Computed values

crystal; symmetry; method; result
Ba₂ScGaSe₅; No. 36; r2SCAN+rVV10 shifted to the HSE06 gap; "real part of the refractive index for E ∥ a at 589 nm 2.83; refractive index along the b axis at 589 nm 2.70; refractive index n in the crystallographic c direction at λ = 589 nm 2.73"
Nb₄Ru₅In; No. 123; DFT (r2SCAN); incompressibility 221 GPa
BaSr5In6; Cmmm; DFT (r2SCAN); ρλ product along the least favorable axis 29.9 ×10⁻¹⁶ Ω m²
RbCuPaS3; Cmcm; r2SCAN+rVV10; "average Bader charge of Rb 0.83 e; average Bader charge of Cu 0.43 e; average Bader charge of Pa 2.19 e; average Bader charge of S -1.15 e"